DFT results

formula  case  theory  remark  core-level Ga 2p binding-energy shift (relative to the perfect crystal) [eV]  initial-state part of the Ga 2p shift (relative to the perfect crystal) [eV]  final-state (screening) part of the Ga 2p shift (relative to the perfect crystal) [eV]
zinc-blende GaP  point defect S_P, charge +1, atom: Ga with 3 P at 2.34 Å and 1 S at 2.45 Å, 2.5 Å from the defect  r²SCAN ΔSCF  such values missed their lab check, which had only other elements; one k-point can split like atoms by about 0.3 eV  0.69  0.62  0.07